{"formula": "Zr8Rh4Cu4InSn7", "sg": "P2", "xc": "r²SCAN", "average energy of a set of vacancies [eV]": 2.58}
{"formula": "La2CuGa3", "sg": "P6/mmm", "xc": "r²SCAN", "average energy of a set of vacancies [eV]": 1.82}